Within r2SCAN, a Zn atom (bonded to 5 O at 1.96 to 2.24 Å) in a-InGaZnO (In:Ga:Zn = 1:3:2) (no defects, quench #6) (remark: such values missed their lab check; a learned potential made the glass) is found to have a ⁶⁷Zn quadrupole coupling constant (C_Q) of -18.0 MHz and an EFG asymmetry parameter η of 0.88. Within LAK on r2SCAN geometries, a Zn atom (bonded to 4 O; to 5 O without the defect; 1.87 Å from the defect) at an O vacancy (charge +2; the missing O was bonded to 1 In, 1 Ga and 1 Zn; nearest metals Zn at 1.9 Å, In at 2.2 Å, Zn at 2.5 Å, Ga at 3.1 Å and Zn at 3.4 Å) in amorphous InGaZnO4 (cooled at 270 K/ps) (remark: such values missed their lab check; a learned potential made the glass; includes a lasting rearrangement of the glass) is found to have a ⁶⁷Zn quadrupole coupling constant (C_Q) of 37.3 MHz. A Zn atom (neighbours O at 1.88, 1.93 and 1.94 Å; nearest metal Zn at 3.01 Å; 2.13 Å from the defect) at an O vacancy (charge +2; the missing O was bonded to 4 Zn; nearest metals Zn at 1.8 Å, Zn at 1.9 Å, Zn at 2.0 Å, Zn at 2.1 Å and Zn at 3.0 Å) in amorphous indium-zinc oxide (1:3 In:Zn) was studied in HSE06 on r2SCAN geometries (remark: such values missed their lab check; a learned potential made the glass), where its ⁶⁷Zn quadrupole coupling constant (C_Q) equals 51.0 MHz and its EFG asymmetry parameter η equals 0.38. Within LAK on r2SCAN geometries, a Zn atom (bonded to 4 O; 3.52 Å from the defect) at an O vacancy with one H 2.2 Å away (charge -1; as H on metal; the missing O was bonded to 2 In and 2 Ga; the metals nearest to the vacant site are In at 1.5 Å, Zn at 1.7 Å, In at 2.3 Å, Ga at 2.8 Å and Ga at 3.7 Å) in a-InGaZnO (In:Ga:Zn = 4:2:3) (remark: such values missed their lab check; a learned potential made the glass; metals trap two of the electrons, and in HSE06 such forms are almost never as stable as charge +1) is found to have a ⁶⁷Zn quadrupole coupling constant (C_Q) of -22.1 MHz.